First-principles data

formula; case; theory; remark; result
two-atom system of uncharged Sc and I in free space; lowest electronic state found, positive if the I end is positive; scalar-relativistic r2SCAN; -; "electric dipole moment at an internuclear distance of 1.2 Å 0.21 D; electric dipole moment at an internuclear distance of 1.3 Å -0.14 D; electric dipole moment at an internuclear distance of 1.4 Å -0.60 D; electric dipole moment at an internuclear distance of 1.5 Å -1.80 D; electric dipole moment at an internuclear distance of 1.6 Å -2.67 D; electric dipole moment at an internuclear distance of 1.8 Å -1.96 D"
gaseous InF2(OH); -; PBE0-D3(BJ); -; "dipole moment 2.15 D; energy of the highest-lying occupied molecular orbital -9.70 eV; calculated E_gap (HOMO-LUMO) 6.80 eV; zero-point vibrational energy (ZPVE) 43.6 kJ/mol; S°(298 K) 330 J/(mol K); harmonic wavenumber of the strongest infrared band 643 cm-1"
gaseous RuCpH(CO)2; name: dicarbonyl(cyclopentadienyl)hydridoruthenium; ωB97M-V without VV10//ωB97X-D3(BJ); -; dipole moment 3.22 D
gaseous Ru(dmpd)(CH3); dmpd: 2,4-dimethylpentadienyl; ωB97X-D3(BJ); -; dipole moment 2.42 D
gaseous ZnCl2(OMe2); name: dichloro(dimethyl ether)zinc; ωB97M-V without VV10//ωB97X-D3(BJ); -; dipole moment 5.69 D
gaseous InMe2F; -; PBE0-D3(BJ); -; "dipole moment 3.74 D; energy of the highest-lying occupied molecular orbital -7.77 eV; calculated E_gap (HOMO-LUMO) 6.73 eV; zero-point vibrational energy (ZPVE) 190.4 kJ/mol; S°(298 K) 365 J/(mol K); harmonic wavenumber of the strongest infrared band 546 cm-1"
two-atom system of uncharged Mg and Te in free space; lowest electronic state found, positive if the Te end is positive; scalar-relativistic r2SCAN; -; "electric dipole moment at an internuclear distance of 2 Å -5.84 D; electric dipole moment at an internuclear distance of 2.2 Å -6.44 D; electric dipole moment at an internuclear distance of 2.4 Å -6.86 D"
gaseous Ta(OEt)3; name: triethoxotantalum; ωB97M-V without VV10//ωB97X-D3(BJ); -; dipole moment 0.72 D
an isolated pair of neutral Rb and Hf atoms; lowest electronic state found, positive if the Hf end is positive; scalar-relativistic r2SCAN; -; "electric dipole moment at an internuclear distance of 0.35 Å -1.51 D; electric dipole moment at an internuclear distance of 0.4 Å 0.56 D; electric dipole moment at an internuclear distance of 0.45 Å 1.24 D; electric dipole moment at an internuclear distance of 0.5 Å -1.12 D; electric dipole moment at an internuclear distance of 0.6 Å -3.46 D; electric dipole moment at an internuclear distance of 0.7 Å -3.32 D"
an isolated pair of neutral Rb and Tc atoms; lowest electronic state found, positive if the Tc end is positive; scalar-relativistic r2SCAN; -; "electric dipole moment at an internuclear distance of 0.8 Å -0.91 D; electric dipole moment at an internuclear distance of 0.9 Å 0.18 D; electric dipole moment at an internuclear distance of 1 Å 0.25 D; electric dipole moment at an internuclear distance of 1.1 Å -0.21 D; electric dipole moment at an internuclear distance of 1.2 Å 0.16 D; electric dipole moment at an internuclear distance of 1.3 Å 0.15 D"
gaseous ZnBr; name: zinc monobromide; ωB97M-V without VV10//ωB97X-D3(BJ); -; dipole moment 2.60 D
gaseous RhCl(CO)4; -; ωB97X-D3(BJ); -; dipole moment 4.04 D
gaseous Ga(Me-amd); Me-amd: N,N'-dimethylacetamidinato; PBE0-D3(BJ); -; "dipole moment 2.85 D; energy of the highest-lying occupied molecular orbital -5.66 eV; calculated E_gap (HOMO-LUMO) 4.71 eV; zero-point vibrational energy (ZPVE) 340.9 kJ/mol; S°(298 K) 411 J/(mol K); harmonic wavenumber of the strongest infrared band 1590 cm-1"
gaseous MoCl2Br; name: bromodichloromolybdenum; ωB97M-V without VV10//ωB97X-D3(BJ); -; dipole moment 0.10 D
two-atom system of uncharged Br and Zr in free space; lowest electronic state found, positive if the Zr end is positive; scalar-relativistic r2SCAN; -; "electric dipole moment at an internuclear distance of 0.3 Å -2.82 D; electric dipole moment at an internuclear distance of 0.35 Å 0.63 D; electric dipole moment at an internuclear distance of 0.4 Å 0.63 D; electric dipole moment at an internuclear distance of 0.45 Å -1.12 D; electric dipole moment at an internuclear distance of 0.5 Å -0.83 D; electric dipole moment at an internuclear distance of 0.6 Å -1.33 D"
gaseous NsBu2; name: di-sec-butylaminyl radical; ωB97M-V without VV10//ωB97X-D3(BJ); -; dipole moment 1.33 D
gaseous GeF(NH2); name: amidofluorogermanium; ωB97M-V without VV10//ωB97X-D3(BJ); -; dipole moment 2.60 D
two-atom system of uncharged Al and Co in free space; lowest electronic state found, positive if the Co end is positive; scalar-relativistic r2SCAN; -; "electric dipole moment at an internuclear distance of 0.15 Å -3.75 D; electric dipole moment at an internuclear distance of 0.2 Å -4.19 D; electric dipole moment at an internuclear distance of 0.25 Å -2.67 D; electric dipole moment at an internuclear distance of 0.3 Å -0.68 D; electric dipole moment at an internuclear distance of 0.35 Å -0.31 D; electric dipole moment at an internuclear distance of 0.4 Å -0.14 D"
gaseous SiH3(OMe); name: methoxysilane; ωB97M-V without VV10//ωB97X-D3(BJ); -; dipole moment 1.13 D
gaseous [CuI]2; name: copper monoiodide dimer; ωB97M-V without VV10//ωB97X-D3(BJ); -; dipole moment 0.02 D
gaseous Hf(OMe)4; name: tetramethoxohafnium; ωB97M-V without VV10//ωB97X-D3(BJ); -; dipole moment 0.03 D
gaseous PMe2(NMe2); -; PBE0-D3(BJ); -; "dipole moment 1.39 D; energy of the highest-lying occupied molecular orbital -6.29 eV; calculated E_gap (HOMO-LUMO) 6.07 eV; zero-point vibrational energy (ZPVE) 414.6 kJ/mol; S°(298 K) 385 J/(mol K); harmonic wavenumber of the strongest infrared band 2973 cm-1"
gaseous RuCl(CO); name: carbonylchlororuthenium; ωB97M-V without VV10//ωB97X-D3(BJ); a ground state's spin is unsure; dipole moment 3.46 D
gaseous Se(SH); name: (sulfanyl)selenium; ωB97M-V without VV10//ωB97X-D3(BJ); -; dipole moment 1.03 D